Formula & Symmetry & Method & Atomic volume [Å³/atom] \\
\hline
ordered Ge$_{0.5}$Sn$_{0.5}$TiC & P3m1, #156 & GGA-PBE & 17.1 \\